## amorphous InGaZnO_x (In/Ga/Zn molar ratio 5/1/3), In atom (neighbours O at 2.04, 2.11, 2.22 and 2.23 Å; H at 1.84 Å; nearest metal In at 3.14 Å; 1.84 Å from the defect) at an O vacancy with one H 2.5 Å away (charge -1; as H on metal; the missing O was bonded to 2 In, 1 Ga and 1 Zn; the metals nearest to the vacant site are In at 1.8 Å, In at 1.9 Å, In at 2.7 Å, In at 3.3 Å and Ga at 3.6 Å)
HSE06 ΔSCF on r2SCAN geometries results
remark: not checked against measurements; a learned potential made the glass; it may ionize in a larger cell; metals trap two of the electrons, and in HSE06 such forms are almost never as stable as charge +1; without the cell's charged background, about 0.2 eV higher per unit of positive charge
indium 3d core-level binding energy minus its mean value in the film without defects: -0.05 eV

## gallium zinc oxide (amorphous, 2 Ga per 1 Zn), Zn atom (bonded to 4 O; 3.89 Å from the defect) at an O vacancy (charge 0; the missing O was bonded to 2 Ga and 1 Zn; nearest metals Ga at 1.5 Å, Ga at 1.6 Å, Zn at 1.6 Å, Zn at 3.7 Å and Ga at 3.8 Å)
r²SCAN results
remark: not checked against measurements; a learned potential made the glass; with the core hole its sign may differ
Zn 1s binding energy shift without final-state effects, relative to the Zn average in the defect-free film: 0.50 eV
defect-induced initial-state shift in the Zn 1s binding energy of the same atom: -0.06 eV

## clean C54-TiSi2(001), Br atom (bonded to Ti of the surface; one of 2 alike) of reacted SiBr4 (split into Br2Si (on Si and Ti) and 2 × Br (on Ti)), coverage 0.64 × 10¹⁴ cm⁻²
RPBE ΔSCF on r2SCAN+rVV10 geometries results
remark: not checked against measurements; the thin slab distorts; the surface is metastable, as it has a lower form; other products may be lower
ΔBE(Br 3d5/2) vs. Br bonded to Si in SiBr4(g) (adsorbate-free surface work function Φ added): -4.38 eV

## wurtzite GaN [P63mc], Pd on Ga's site, charge -1, spin 1, about Cs symmetry, nucleus: N with 3 Ga at 1.90 to 1.91 Å and 1 Pd at 2.14 Å, 2.14 Å from the atom with the most spin
DD-PBE0 on HSE06 geometries results
isotropic hyperfine parameter A_iso of ¹⁴N: 16.1 MHz
dipolar hyperfine coupling T of ¹⁴N (A∥ = A_iso + 2T): 5.26 MHz
¹⁴N NQCC: 0.44 MHz
atomic spin population (Voronoi partitioning): 0.225 electrons

## O diffusion along the coincidence interface of Rh(111) with O-terminated α-quartz SiO2(0001), surface cell ratio 13:4, misorientation 13.9°, ε1 = -1.5% and ε2 = -1.5% in SiO2
RPBE results
remark: the same calculation in r2SCAN missed its lab check; an idealized interface; some host atoms leave their sites in the lowest form
energy of O in the interstitial position above its ground-state configuration there: 0.05 eV

## a 4-atom Ag cluster on hydroxylated monoclinic HfO2(-111), with 2.3 terminal OH and 2.3 bridging OH per nm², lowest flat-lying form
r2SCAN+rVV10 results
shortest Ag-Ag distance in the cluster: 2.56 Å
nearest-neighbor distance to a surface O atom: 2.24 Å
overall charge state of the cluster from Bader charge analysis: 0.11 e
Σm_Hirshfeld over the cluster atoms (spin only): 0.0 μ_B
adhesion energy relative to the free cluster frozen in its supported geometry (positive = bound): 3.06 eV

## tin on the gallium site with added hydrogen near the interface of a-Al2O3 on a-InGaZnO4, within non-crystalline InGaZnO4, 2.5 Å from interface no. 2
HSE results
remark: one site in one model; not checked against measurements
energy change on passivation, atoms exchanged with H2 molecules, Fermi level at midgap of amorphous InGaZnO4 (negative if exothermic): -1.60 eV

## sandwich of non-crystalline Al2O3 between molybdenum (110) slabs enriched in oxygen by 6.2 atoms per nm², Mo atom (bonded to 1 O at 2.07 Å and 8 Mo at 2.58 to 3.23 Å; 2.5 Å from the defect's centre; in the electrode's outer plane) at an O vacancy (1.2 Å outside the electrode's outer plane) in a stack
LAK ΔSCF on r2SCAN geometries results
remark: atoms' shifts narrowly missed their lab check; one small model of the interface; the stack has a lower, rebuilt form
Mo 3d5/2 BE (vs. E_F, calibrated to one measured line): 228.05 eV
E_B(Mo 3d) − mean E_B(Mo 3d, defect-free electrode interior): -0.06 eV

## hexagonal carborundum (SiC) [P63mc], 6H phase, stretched in the [0001] direction, transverse and shear stresses relaxed
r²SCAN results
elastic strain energy per atom under a tensile strain of 1%: 1.8 meV atom⁻¹
elastic strain energy per atom under a tensile strain of 2.5%: 11.0 meV atom⁻¹
elastic strain energy per atom under a tensile strain of 5%: 42.2 meV atom⁻¹
elastic strain energy per atom under a tensile strain of 7.5%: 90.6 meV atom⁻¹
elastic strain energy per atom under a tensile strain of 10%: 152.6 meV atom⁻¹
elastic strain energy per atom under a tensile strain of 12.5%: 224.2 meV atom⁻¹

## rutile TiO2 [P42/mnm], Ir on Ti's site, charge +3, spin 1, about D2h symmetry, nucleus: O with 3 Ti at 1.94 to 1.98 Å, 3.54 Å from the atom with the most spin, mean of 4 alike
DD-PBE0 on HSE06 geometries results
remark: the ground state is unsure
¹⁷O hyperfine coupling (A_xx + A_yy + A_zz)/3: -1.46 MHz
¹⁷O dipolar hyperfine coupling T (A∥ = a_iso + 2T): -0.73 MHz
¹⁷O quadrupolar coupling constant C_Q: 1.52 MHz
atomic spin population (Voronoi partitioning): 0.011 electrons

## the reaction IrCl(CO)* → IrCl* + CO* on Si-terminated IrSi(011) (axes b < a < c) precovered with 2.5 Cl per nm², 1.57 nm² cell
optB88-vdW//rev-vdW-DF2 results
remark: the same calculation in rev-vdW-DF2 missed its lab check on clean surfaces' barriers
reverse barrier referenced to the products adsorbed separately: 0.64 eV
change in transition-state energy from the clean surface, with both energies relative to the gas: 0.06 eV

## m-zirconium oxide, substitutional carbon impurity at the oxygen site adjacent to a substitutional hafnium impurity at the zirconium site, charge +3, spin 1/2, on the O site with 3 Zr at a mean 2.09 Å, about C1 symmetry, nucleus: O with 1 C at 1.38 Å and 2 Zr at 2.21 to 2.22 Å, 1.38 Å from the atom with the most spin
HSE results
¹⁷O HFC principal value A_ii (lowest in magnitude): 6.25 MHz
principal component of A(¹⁷O) with the second-largest magnitude: 7.88 MHz
oxygen-17 hyperfine interaction tensor eigenvalue farthest from zero: -48.7 MHz
core-polarisation term of the isotropic ¹⁷O HFCC: 14.3 MHz